Simulation summary

orthorhombic cadmium indium telluride in Ama2 by DFT (PBE) → E − E(I-4 ordering) 13.76 meV/atom
cubic TiZn₂ in Fd-3m, started as Fd-3m by DFT (PBEsol) → density of states within about 0.4 eV of the Fermi energy 0.741 states/eV per atom, electron spin polarization in an energy window around EF -13.81 %, maximum site-projected spin moment 0.770 μB, structural energy difference relative to the P63/mmc form -17.41 meV/atom
InGaSb2 in P3m1, -1% uniaxial strain along [11-20] by DFT (PBEsol) → atomic volume 31 Å^3/atom
Nb6PtPd in P4/mmm by DFT (PBE) → atomic volume 17 Å^3/atom
tetragonal yttrium orthoniobate, at 5 GPa by WC (remark: doubtful: it includes the strain energy of another functional's geometry) → enthalpy with the P-4m2 phase taken as zero -196.7 meV/atom
rhombohedral Sb₂MnFeO₆ in R3 by PET-OMat-S (machine-learned potential) (remark: not the ground state) → lowest zone-center optical phonon frequency (negative if imaginary) -329.9 1/cm
rhombohedral LiHNb₂O₆ in R3, at 3 GPa by DFT (PBEsol) → (V − V0)/V0 -1.825 %
hcp aluminium by SevenNet-0 (machine-learned potential) → bulk modulus B 77 GPa [lab value: Al (fcc, Fm-3m): bulk modulus 76 GPa]